First-principles data

Task: estimate the LAK on r²SCAN geometries result for an O atom (bonded to 2 In and 2 Zn; 3.90 Å from the defect) at an O vacancy (charge +2; the missing O was bonded to 1 In and 3 Zn; nearest metals Zn at 2.2 Å, In at 2.3 Å, Zn at 2.5 Å, Zn at 2.5 Å and Zn at 3.4 Å) in In-Ga-Zn oxide (amorphous, 3:1:2 metal atomic ratio) (remark: such values missed their lab check; a learned potential made the glass).
Answer: ¹⁷O NMR quadrupolar coupling parameter C_Q 2.76 MHz

Q: What does HSE give for a Si vacancy near the interface of pseudomorphic Si0.75Ge0.25 on Si(001) (7.5 Å into the Si from interface 1, at a site bonded to 4 Si) (remark: one site in one model; one charge is only metastable; this method missed its lab check)?
A: The defect level above the Si₀.₇₅Ge₀.₂₅ VBM for a change of charge from +2 to +1 with atoms frozen in the initial-state geometry is -0.07 eV, the reorganisation energy released in charge state +1 after vertical charge transition from +2 is 0.11 eV and the total mass-weighted displacement, +2/+1 is 4.0 amu^½ Å.

Task: estimate the B2GP-PLYP-D3(BJ)//ωB97X-D3(BJ) result for gaseous IrMeCl3 (name: trichloro(methyl)iridium) (remark: not checked against measurements).
Answer: IE_v 9.15 eV, first adiabatic ionization energy 8.67 eV and vertical electron affinity EA_v 2.95 eV

Q: What does PBEsol (partly with r²SCAN force constants) + T-matrix and Boltzmann transport give for a substitutional aluminum atom in cubic C (space group Fd3̄m) (charge state +1, 2 unpaired electrons, free-carrier scattering neglected, defect concentration 1 × 10²⁰ cm⁻³) (remark: the same calculation in r2SCAN missed its lab check on dopants that give free carriers; leaves out scattering by the defect's spin or reorientation; rough, as its spin state depends on the k-points)?
A: The lattice thermal conductivity at room temperature with a boundary scattering length of 20 nm is 61.4 W/m-K, the lattice thermal conductivity at room temperature with a boundary scattering length of 100 nm is 157 W/m-K and the lattice thermal conductivity at room temperature with a boundary scattering length of 1000 nm is 309 W/m-K.